{"compound": "monolayer arsenene on MoSi2(110)", "method": "r²SCAN+rVV10 with HSE06 band edges", "remark": "this method failed a lab check: a barrier's change between two contacts, against spectra", "electron barrier [eV]": 0.753, "hole barrier [eV]": 1.35}